{"formula": "gas-phase DEA reaction CF3OH + e⁻ → CF2OH⁻ + F", "case": "parent molecule: trifluoromethanol", "xc": "PBE0-D3(BJ)//ωB97X-D3(BJ)", "remark": "not checked against measurements", "thermochemical threshold at 0 K [eV]": 4.21}
{"formula": "the gas-phase dissociative electron attachment e⁻ + WCl(OH) → W(OH) + Cl⁻", "xc": "ωB97M-V//ωB97X-D3(BJ)", "remark": "not checked against measurements; a ground state's spin is unsure", "thermochemical threshold at 0 K [eV]": 1.33}
{"formula": "gas-phase dissociative electron attachment e⁻ + InMe3(NMe3) → InMe2(NMe3)⁻ + CH3", "xc": "PBE0-D3(BJ)//ωB97X-D3(BJ)", "remark": "not checked against measurements", "thermochemical threshold at 0 K [eV]": 1.97}
{"formula": "gas-phase dissociative ionization e⁻ + InMe2(iBu) → InMe(iBu)⁺ + CH3 + 2 e⁻", "xc": "r2SCAN-D4//ωB97X-D3(BJ)", "remark": "not checked against measurements", "thermochemical threshold at 0 K [eV]": 8.02}